Computed values

Calculations on a loss peak (mostly the O-H stretch of hydrogen-bonded OH bonded to two Hf) in the infrared difference spectrum (after less before, reacting groups only, field normal to the surface, 20 cm-1 line width) of the step O-H* + ZrCl4 → O-ZrCl3* + HCl on hydroxylated monoclinic HfO2(-111), with 2.3 terminal OH and 2.3 bridging OH per nm² (1.3 nm² cell) with r2SCAN+rVV10 (remark: such values missed their lab check in r2SCAN+rVV10; the product may have lower forms) yield a harmonic vibrational wavenumber ν̃ of 3113 cm-1.
Calculations on the band of the bend of CH bonded to two C and Ru (mixed with the C-C stretch of CH bonded to two C and Ru; the highest in wavenumber of 4 such; 2 modes per cell) at the reacting site before the step O-H* + O-Ru(C5H5)* → (O)2Ru* + CpH (earlier: RuCp2 binds at O-H and loses Cp as CpH) on amorphous SiO2 with a surface OH density of 4.1 nm⁻² (1.5 nm² supercell) with r2SCAN+rVV10 (remark: such values missed their lab check in r2SCAN+rVV10; one small patch, and a learned potential made the glass) yield an intensity-weighted average harmonic wavenumber of 1420 cm-1 and a harmonic freq. (deuterated, H → D) of 1301 cm-1.
Calculations on a gain peak (mostly the O-H stretch of hydrogen-bonded OH bonded to two Al) in the infrared difference spectrum (after less before, reacting groups only, field normal to the surface, 20 cm-1 line width) of the step O-SiMe3* + TiCl4 → O-TiCl3* + SiMe3Cl (earlier: SiMe3(NMe2) binds at O-H and loses NMe2 as HNMe2) on (0001)-oriented α-Al2O3 with a hydroxylated surface (15.3 bridging OH sites/nm²) (1.4 nm² supercell) with r2SCAN+rVV10 (remark: such values missed their lab check in r2SCAN+rVV10; the product may have lower forms) yield a harmonic vibrational wavenumber ν̃ of 3729 cm-1.
With GGA-PBEsol, we obtain for the band of the skeletal bend at CH bonded to two C (the lower in wavenumber of 2 such; one mode per cell) at the reacting site after the step Si-H* + CoCp2 → Si-C5H5* + CoH(C5H5) on Si(100)-(2×1):H with one H bonded to each Si of every dimer (1.2 nm² supercell) (remark: the product may have lower forms) a harmonic vibrational wavenumber ν̃ of 560 cm-1.